one-shot HSE06 on r2SCAN+rVV10 orbitals and geometries predicts that a free-standing (111) film of 3 cation layers cut from polar orthorhombic (Pca21) Hf0.5Zr0.5O2 (polar axis c, Hf and Zr in alternate planes, with 4 H2O taken up on each face and 1 × (H⁺ taken off on the positive face and H⁺ added on the negative face) per 45 Å² cell) (remark: not checked against measurements; some molecules are loosely bound and turn easily; sensitive to the arrangement of H; the k-mesh can miss a band edge) has a bulk-referenced electron affinity (negative polarization face) of 0.30 eV. RPBE//rev-vdW-DF2 predicts that HI on the (110) surface of molybdenum precovered with 1.8 CH2CHCHCH2 species per nm² (1.12 nm² cell) (remark: the same calculation in rev-vdW-DF2 missed its lab check on clean surfaces; an adsorbed state may be short-lived; the layer has a lower arrangement that the search missed) has a change in adsorption energy relative to the clean surface (positive = weaker binding) of 0.15 eV.